With r²SCAN+rVV10, we obtain for the etch step H2O2(g) → H2O (near the surface, with no covalent bond to it) + O (on the site's own Si and its neighbour Si), with the surface's Si-Si (the named bond) parted (the first reaction of H2O2 near the Si-Si dimer bond of (*Ge)(*Si)(*SiH)SiH; Ge in place of one of the site's Si neighbours) on Si(100)-(2×1), with one H on each dimer atom (1.18 nm² cell) (remark: not checked against measurements) an adsorption energy before reaction (negative if bound) of -0.24 eV and a reaction energy (from the separated reactants to the product) of -5.42 eV.
With ωB97M-V//r²SCAN+rVV10, we obtain for the ligand transfer F* + Si(CH3)4 → CH3* + SiF(CH3)3, which hands CH3 to a top Zr atom (originally bonded to 6 F) on ZrF4 (β polymorph), (-111) surface (1.80 nm² surface cell) (remark: not checked against measurements) an adsorption energy before reaction (negative if bound) of -0.50 eV, a reaction energy (from the separated reactants to the separated products) of 0.80 eV, a reaction energy (from the separated reactants to the adsorbed products, before desorption) of -0.07 eV and a desorption energy of the gaseous product of 0.87 eV.
With r²SCAN+rVV10, we obtain for the reaction H(g) + Br* → HBr(g) (abstraction by a radical) at a surface Ge atom on Ge(001) surface with a 2×1 surface unit cell and Br termination (2.56 nm² surface cell) (remark: not checked against measurements) an adsorption energy before reaction (negative if bound) of -0.10 eV, a reaction energy (from the separated reactants to the separated products) of -0.75 eV, a reaction energy (from the separated reactants to the adsorbed products, before desorption) of -1.06 eV and a desorption energy of the gaseous product of 0.32 eV.
Calculations on the reaction O-SiMe3* + SiH2Cl2 → O-SiH2Cl* + SiMe3Cl (inhibitor's displacement; following O-H* + SiMe3(NMe2) → O-SiMe3* + HNMe2; the grafted Si is bonded to one O of the surface) on α-cristobalite SiO2(101) with 4.9 single silanols per nm² (1.63 nm² cell) with HSE06-D3(BJ)//r²SCAN+rVV10 (remark: not checked against measurements) yield an adsorption energy before reaction (negative if bound) of -0.53 eV and a reaction energy (from the separated reactants to the separated products, at the best site found) of 0.00 eV.
With rev-vdW-DF2//r²SCAN+rVV10, we obtain for the reaction Ru(dmbd)(CO)3 → Ru(dmbd)(CO)2* + CO* (dissociative adsorption; dmbd = 2,3-dimethylbutadiene) on bare Pt(111) surface (1.07 nm² surface cell) (remark: not checked against measurements; its electronic state is in doubt) an adsorption energy before reaction (negative if bound) of -2.40 eV, a reaction energy (from the separated reactants to the product) of -2.99 eV and a reaction energy (from the separated reactants to the product, at the best site found) of -3.63 eV.
With RPBE//r²SCAN+rVV10, we obtain for the reaction Hf(NMe2)4 → Hf(NMe2)3* + NMe2* (dissociative adsorption) on bare hexagonal La2O3(0001) (1.20 nm² surface cell) (remark: not checked against measurements) an adsorption energy before reaction (negative if bound) of 0.50 eV, a reaction energy (from the separated reactants to the product) of 0.95 eV and a reaction energy (from the separated reactants to the product, at the best site found) of 1.07 eV.
With rev-vdW-DF2//r²SCAN+rVV10, we obtain for the etch step (*N)2(*NH)SiF + MeOH(g) → (*N)2SiF(OCH3)···*NH2 (MeOH adding across the Si-N back bond (to *NH)) on β-Si3N4(0001) with 6.0 NH2 and 6.0 NH per nm² (1.50 nm² cell) (remark: not checked against measurements) an adsorption energy before reaction (negative if bound) of -0.45 eV and a reaction energy (from the separated reactants to the product) of 0.65 eV.
With r²SCAN+rVV10, we obtain for the ligand transfer F* + HCl → Cl* + HF, which hands Cl to a top Hf atom (originally bonded to 6 F) on HfF4(100) (1.52 nm² cell) (remark: not checked against measurements) an adsorption energy before reaction (negative if bound) of -0.72 eV, a reaction energy (from the separated reactants to the separated products) of 0.24 eV, a reaction energy (from the separated reactants to the adsorbed products, before desorption) of -0.32 eV and a desorption energy of the gaseous product of 0.56 eV.
Calculations on the reaction SiH4(g) → SiH3* + H* (dissociative adsorption; SiH3 goes to the P atom and H to the Ga atom) at two bonded surface atoms (bare Ga and bare P) on clean (110) surface of GaP (1.25 nm² supercell) with r²SCAN+rVV10 (remark: not checked against measurements) yield an adsorption energy before reaction (negative if bound) of -0.39 eV and a reaction energy (from the separated reactants to the product) of -0.92 eV.
With rev-vdW-DF2//r²SCAN+rVV10, we obtain for the etch step (*Si)2(*SiCl)GeCl + HCl(g) → (*Si)2GeCl2 + *SiHCl (HCl breaking the Ge-Si dimer bond) on (100)-(2×1) Si0.5Ge0.5 with one Cl on each dimer atom (Ge site, starting bonds (Å): Cl 2.16, Si 2.40, Si 2.41, Si 2.46, cell 1.22 nm²) (remark: not checked against measurements; one random arrangement of the alloy) an adsorption energy before reaction (negative if bound) of -0.15 eV and a reaction energy (from the separated reactants to the product) of 0.24 eV.
With r²SCAN+rVV10, we obtain for the reaction C2H2(g) → C2H2* (addition to dangling bonds; one C atom bonds to each site) at two neighbouring atoms of a step's edge (bare C and bare C) on otherwise hydrogen-covered (0001) face of 4H-SiC with bilayer steps (2.62 nm² surface cell) (remark: not checked against measurements) an adsorption energy before reaction (negative if bound) of -0.20 eV and a reaction energy (from the separated reactants to the product) of -3.97 eV.
Calculations on the reaction AsH3(g) → AsH2* + H* (dissociative adsorption; AsH2 goes to the Si atom and H to the Sn atom) at the two atoms of one dimer (bare Si and bare Sn) on adsorbate-free Si(001)-(2×1) (2.36 nm² surface cell) with rev-vdW-DF2//r²SCAN+rVV10 (remark: not checked against measurements) yield an adsorption energy before reaction (negative if bound) of -0.97 eV and a reaction energy (from the separated reactants to the product) of -1.43 eV.
Calculations on the reaction H(g) + Cl* → HCl(g) (abstraction by a radical) at a surface C atom on otherwise H-covered diamond(111) (a neighbouring C bears H, 0.88 nm² cell) with HSE06-D3(BJ)//r²SCAN+rVV10 (remark: not checked against measurements) yield an adsorption energy before reaction (negative if bound) of 0.00 eV, a reaction energy (from the separated reactants to the separated products) of -0.75 eV, a reaction energy (from the separated reactants to the adsorbed products, before desorption) of -0.94 eV and a desorption energy of the gaseous product of 0.19 eV.
Calculations on the reaction O-H* + Hf(NEtMe)4 → O-Hf(NEtMe)3* + HNEtMe (first ligand exchange) on hydroxylated α-Al2O3 substrate, (0001) face, bridging OH site density 15.3 nm⁻² (1.37 nm² surface cell) with r²SCAN+rVV10 (remark: not checked against measurements) yield an adsorption energy before reaction (negative if bound) of -1.30 eV, a reaction energy (from the separated reactants to the separated products, at the best site found) of -2.19 eV and a reaction energy (from the separated reactants to the adsorbed products, before desorption) of -0.82 eV.
With r²SCAN+rVV10, we obtain for the reaction SiHCl3(g) → SiHCl2* + Cl* (dissociative adsorption) at the two atoms of one dimer (bare Ge and bare Ge) on otherwise H-covered Si0.75Ge0.25(001)-2×1, strained to the lattice of Si (−1.0%) (2.36 nm² cell) (remark: not checked against measurements; one random arrangement of the alloy) an adsorption energy before reaction (negative if bound) of -0.40 eV and a reaction energy (from the separated reactants to the product) of -1.69 eV.
Calculations on the etch step HCl(g) → Cl (on 1 Hf) + H (on 1 O) (HCl splitting its H-Cl bond, starting over Hf and O) on bare a-HfO2 slab (1.19 nm² surface cell) with rev-vdW-DF2//r²SCAN+rVV10 (remark: not checked against measurements; one patch of a glass that a learned potential made) yield an adsorption energy before reaction (negative if bound) of -0.29 eV and a reaction energy (from the separated reactants to the product) of -1.96 eV.
With rev-vdW-DF2//r²SCAN+rVV10, we obtain for the reaction ZnEt2 → ZnEt* + Et* (dissociative adsorption) on bare W(110) surface (1.13 nm² surface cell) (remark: not checked against measurements) an adsorption energy before reaction (negative if bound) of -1.78 eV, a reaction energy (from the separated reactants to the product) of -2.61 eV and a reaction energy (from the separated reactants to the product, at the best site found) of -2.66 eV.